Si (silicon) (Fd-3m), ordered alloy formed by replacing 1 out of every 16 Si atoms with Ga, F-43m Si15Ga cell, zero net charge, (111)[11-2] shear deformation with all other strains free to relax; r²SCAN; strain energy (at 1.4% shear strain) 0.5 meV/atom; strain energy (at 3.5% shear strain) 3.2 meV/atom; strain energy (at 7% shear strain) 12.8 meV/atom; strain energy (at 10.5% shear strain) 29.2 meV/atom; strain energy (at 14% shear strain) 51.9 meV/atom; strain energy (at 17.5% shear strain) 80.3 meV/atom